DFT results

Q: What does SevenNet-l3i5 (machine-learned potential) give for Zn2Ta2C [R-3m, no. 166]?
A: The lowest optical-branch frequency at the BZ center (negative for an imaginary mode) is 71.03 cm^-1.

Q: What does MACE-MPA-0 (machine-learned potential) give for Ni4PdPtFe2 [Pmm2, no. 25]?
A: The lowest optical-branch frequency at the BZ center (negative for an imaginary mode) is 105.4 cm^-1.

Task: estimate the DFT-PBEsol result for SnCr2C [R3m, no. 160].
Answer: lowest optical-branch frequency at the BZ center (negative for an imaginary mode) 100.0 cm^-1

Q: What does DFT (LDA) give for rock-salt yttrium nitride [Fm-3m, no. 225] ((110) biaxial strain, ε = +0.8%)?
A: The lowest optical-branch frequency at the BZ center (negative for an imaginary mode) is 178.2 cm^-1.

Q: What does PET-MAD-S 1.6 (machine-learned potential) give for TiHfGe [P-62m, no. 189]?
A: The lowest optical-branch frequency at the BZ center (negative for an imaginary mode) is 93.81 cm^-1.

Q: What does DFT-r2SCAN give for HgZnCdMgTe4 [Pmm2, no. 25]?
A: The lowest optical-branch frequency at the BZ center (negative for an imaginary mode) is 22.97 cm^-1.

Task: estimate the PET-OMat-S (machine-learned potential) result for ScPtAuCu [Pmmm].
Answer: lowest optical-branch frequency at the BZ center (negative for an imaginary mode) 59.95 cm^-1

Q: What does DFT-r2SCAN give for cesium uranate [I4/mmm, no. 139]?
A: The lowest optical-branch frequency at the BZ center (negative for an imaginary mode) is 67.20 cm^-1, the average high-frequency dielectric constant is 3.802, the mean long-wavelength refractive index is 1.950 and the signed birefringence (n_ε − n_ω) is -0.205.

Task: estimate the MACE-MPA-0 (machine-learned potential) result for LiBaOH [P4/nmm].
Answer: lowest optical-branch frequency at the BZ center (negative for an imaginary mode) 74.24 cm^-1

Task: estimate the MACE-MPA-0 (machine-learned potential) result for Ga4Si3GeO14 [R-3m].
Answer: lowest optical-branch frequency at the BZ center (negative for an imaginary mode) -56.09 cm^-1

Task: estimate the PET-OMAD-S (machine-learned potential) result for AlGa4InN6 [P3, no. 143].
Answer: lowest optical-branch frequency at the BZ center (negative for an imaginary mode) 123.1 cm^-1

Q: What does MACE-MPA-0 (machine-learned potential) give for Pd6Ag2B [Fm-3m]?
A: The lowest optical-branch frequency at the BZ center (negative for an imaginary mode) is 80.58 cm^-1.

Q: What does optB88-vdW give for NbTaC2 [P-6m2, no. 187]?
A: The lowest optical-branch frequency at the BZ center (negative for an imaginary mode) is 149.1 cm^-1.

Q: What does MACE-MPA-0 (machine-learned potential) give for In3Te2S2 [C2/m, no. 12]?
A: The lowest optical-branch frequency at the BZ center (negative for an imaginary mode) is 27.73 cm^-1.

Q: What does PET-OMat-S (machine-learned potential) give for Sr2Fe3O5 [Cmmm]?
A: The lowest optical-branch frequency at the BZ center (negative for an imaginary mode) is -55.03 cm^-1.

Task: estimate the PET-MAD-S 1.6+D3(BJ) (machine-learned potential) result for NbGaF8 [Cmmm, no. 65].
Answer: lowest optical-branch frequency at the BZ center (negative for an imaginary mode) 43.52 cm^-1

Task: estimate the DFT-PBEsol result for In2CS [I-42d, no. 122].
Answer: lowest optical-branch frequency at the BZ center (negative for an imaginary mode) 70.31 cm^-1

Task: estimate the PET-OMat-S (machine-learned potential) result for SnPd5Mg [P4/mmm, no. 123].
Answer: lowest optical-branch frequency at the BZ center (negative for an imaginary mode) 85.24 cm^-1

Task: estimate the PET-OMAD-S (machine-learned potential) result for TaLi3Se4 [I-42m, no. 121].
Answer: lowest optical-branch frequency at the BZ center (negative for an imaginary mode) 35.52 cm^-1

Q: What does SevenNet-0 (machine-learned potential) give for NbSn2LaO6 [R-3, no. 148]?
A: The lowest optical-branch frequency at the BZ center (negative for an imaginary mode) is -59.05 cm^-1.

Q: What does SevenNet-0 (machine-learned potential) give for AgCo4Ti5 [P4/mmm, no. 123]?
A: The lowest optical-branch frequency at the BZ center (negative for an imaginary mode) is 41.58 cm^-1.

Q: What does DFT-PBEsol give for Co5MoWTi [Amm2, no. 38]?
A: The lowest optical-branch frequency at the BZ center (negative for an imaginary mode) is 85.05 cm^-1.

Task: estimate the HSE06+D3(BJ) result for C12H4Br4O2 [P2_1/c, no. 14] (pressurized to 6 GPa).
Answer: lowest optical-branch frequency at the BZ center (negative for an imaginary mode) 52.18 cm^-1

Task: estimate the PET-OMat-S (machine-learned potential) result for Cu5NiCo2 [C2/m, no. 12].
Answer: lowest optical-branch frequency at the BZ center (negative for an imaginary mode) -65.41 cm^-1

Task: estimate the MACE-MPA-0 (machine-learned potential) result for LaNiNb2O7F [P4/mmm].
Answer: lowest optical-branch frequency at the BZ center (negative for an imaginary mode) -217.2 cm^-1

Q: What does DFT-r2SCAN give for aluminum diboride [P6/mmm, no. 191]?
A: The lowest optical-branch frequency at the BZ center (negative for an imaginary mode) is 303.7 cm^-1.

Q: What does SevenNet-l3i5 (machine-learned potential) give for TiY3O [Pm-3m, no. 221]?
A: The lowest optical-branch frequency at the BZ center (negative for an imaginary mode) is 105.5 cm^-1.

Q: What does DFT-HSE06 give for MgNiGe2 [Cmcm]?
A: The lowest optical-branch frequency at the BZ center (negative for an imaginary mode) is 57.37 cm^-1.

Q: What does DFT-PBEsol give for PdPtIr2 [P4/mmm, no. 123]?
A: The lowest optical-branch frequency at the BZ center (negative for an imaginary mode) is 92.73 cm^-1.

Q: What does PET-MAD-S 1.6 (machine-learned potential) give for In5AlAs6 [Pm]?
A: The lowest optical-branch frequency at the BZ center (negative for an imaginary mode) is 40.39 cm^-1.

Q: What does DFT-PBEsol give for FeNbAs [P-62m, no. 189] (remark: not the ground state)?
A: The lowest optical-branch frequency at the BZ center (negative for an imaginary mode) is 84.12 cm^-1.

Q: What does DFT-PBEsol give for SnKScS4 [Imma, no. 74]?
A: The lowest optical-branch frequency at the BZ center (negative for an imaginary mode) is 54.57 cm^-1.